Calculated properties

- a-InGaZnO4 (6.9 OH/nm²), surface Ga atom (bonded to 3 O, and to N of the adsorbate; 1.0 Å below the adsorbate-free surface's top heavy atom) beside the adsorbed product of the step O-H* + Ta(NtBu)(NEt2)3 → O-Ta(NtBu)(NEt2)2* + HNEt2, coverage 0.86 × 10¹⁴ cm⁻²: HSE06 ΔSCF on r2SCAN+rVV10 geometries (remark: its lab check passed, but had no case like this; one small patch, and a learned potential made the glass; the surface is metastable, as it has a lower form; its calibration, in a metal, may not carry over; the product may have lower forms) Ga 2p3/2 core ionization energy (relative to the vacuum level of the surface with no adsorbate, calibrated using one experimental peak) 1122.07 eV
- a-HfO2 (6.7 OH/nm²), Ga atom (bonded to 3 Cl, and to O of the surface) of intact adsorbed GaCl3, coverage 0.84 × 10¹⁴ cm⁻²: HSE06 ΔSCF on r2SCAN+rVV10 geometries (remark: its lab check passed, but had no case like this; one small patch, and a learned potential made the glass; its calibration, in a metal, may not carry over; a bond of the surface opens) Ga 2p3/2 core ionization energy (relative to the vacuum level of the surface with no adsorbate, calibrated using one experimental peak) 1123.24 eV
- clean (110)-oriented GaAs surface, surface Ga atom (bonded to 2 As, and to 2 F of the adsorbate; 0.5 Å below the adsorbate-free surface's top heavy atom) beside reacted ClF3 (split into Cl (on As), F (on As) and 2 × F (on Ga)), coverage 0.74 × 10¹⁴ cm⁻²: r2SCAN ΔSCF on r2SCAN+rVV10 geometries (remark: its lab check passed, but had no case like this; its calibration, in a metal, may not carry over; other products may be lower) Ga 2p3/2 core ionization energy (relative to the vacuum level of the surface with no adsorbate, calibrated using one experimental peak) 1122.25 eV
- bare GaN(10-10), surface Ga atom (bonded to 3 N, and to Cl of the adsorbate; 0.1 Å below the adsorbate-free surface's top heavy atom; Ga-N 1.84 to 1.95 Å, Ga-adsorbate Cl 2.34 Å; one of 2 alike) beside intact adsorbed TaCl5, coverage 1.01 per nm²: r2SCAN ΔSCF on r2SCAN+rVV10 geometries (remark: its lab check passed, but had no case like this; partly dissociated, with a bond stretched by over 18%; its calibration, in a metal, may not carry over) Ga 2p3/2 core ionization energy (relative to the vacuum level of the surface with no adsorbate, calibrated using one experimental peak) 1121.84 eV
- bare β-Ga2O3(010), surface Ga atom (bonded to 5 O; 1.7 Å below the adsorbate-free surface's top heavy atom) beside reacted SiF4 (split into F3Si (on Ga and O) and F (on Ga)), coverage 0.73 per nm²: PBEsol ΔSCF on r2SCAN+rVV10 geometries (remark: its lab check passed, but had no case like this; the surface is metastable, as it has a lower form; its calibration, in a metal, may not carry over; other products may be lower) Ga 2p3/2 core ionization energy (relative to the vacuum level of the surface with no adsorbate, calibrated using one experimental peak) 1123.61 eV
- pristine anatase TiO2(101), Ga atom (bonded to 3 C, and to O of the surface) of intact adsorbed GaEt3, coverage 0.86 × 10¹⁴ cm⁻²: HSE06 ΔSCF on r2SCAN+rVV10 geometries (remark: its lab check passed, but had no case like this; its calibration, in a metal, may not carry over) Ga 2p3/2 core ionization energy (relative to the vacuum level of the surface with no adsorbate, calibrated using one experimental peak) 1121.27 eV